First-principles data

1. B1 CeSb, (110) slab, 11.1 Å thick film: PBEsol calculated electronic band gap 0.0 eV; vs expt.: bulk CeSb (Fm-3m): band gap = 0 eV (a metal, no gap)
2. trigonal Cu$_{7}$Ag$_{2}$ (space group P-31m, trigonal), (11-20) slab, 9.1 Å thick film: r2SCAN E$_{vac}$ − E$_{F}$ 4.5 eV
3. tetragonal Ni$_{8}$Ti (space group I4/mmm, tetragonal), (100) slab, 7.4 Å thick film: HSE06 density of states within about 0.2 eV of the Fermi energy 0.277 states/eV per atom, spin polarization P close to the Fermi level -34.66 %, highest spin moment of any atom 0.911 μB
4. Magnéli phase Ti$_{6}$O$_{11}$: HSE06 density of states within about 0.4 eV of the Fermi energy 0.099 states/eV per atom, spin polarization P close to the Fermi level 74.09 %, highest spin moment of any atom 0.473 μB
5. orthorhombic CuPtNi$_{7}$ (space group Fmm2, orthorhombic): SOGGA (remark: doubtful: it includes the strain energy of another functional's geometry) heat of formation 0.0 eV atom⁻¹
6. trigonal TiLiRb$_{2}$Cl$_{6}$ (space group P-3m1, trigonal): PBEsol Voigt–Reuss–Hill shear modulus 4.61 GPa, aggregate Young's modulus Y (VRH) 12.55 GPa, C$_{11}$ 30.41 GPa, C$_{12}$ 10.99 GPa, C$_{13}$ 4.01 GPa, C$_{33}$ 37.49 GPa
7. orthorhombic NiPt$_{2}$Ti$_{3}$Si$_{3}$ (space group Imm2, orthorhombic): PBEsol lowest optical-branch frequency at the BZ center (negative for an imaginary mode) 107.0 cm-1
8. tetragonal ZnZr$_{5}$ (space group P4/mmm, tetragonal), (110) slab, 6.7 Å thick film: PBEsol specific surface energy 1.7 J/m²